DFT results

| Formula | Case | Functional | Remark | TS Ru···C distance (bond cleavage) [angstrom] | ν_imag of the transition state (magnitude, slab frozen) [cm⁻¹] | q_Bader(ads) at the TS [e] | ΔZPE‡ (forward) [eV] |
|---|---|---|---|---|---|---|---|
| the reaction Ru(EtCp)2* → Ru(EtCp)* + (EtCp)* on Al-terminated RuAl(100) precovered with 1.2 (EtCp) per nm² | 1.61 nm² cell | rev-vdW-DF2 | the barrier may be too high, as the path starts above the reactants' lowest state; the layer rearranges into a higher form than its reference, and a lower one may exist; the search may have missed a lower arrangement of the layer; the saddle is mainly another motion than the bond's breaking | 2.14 | 28 | -0.67 | -0.13 |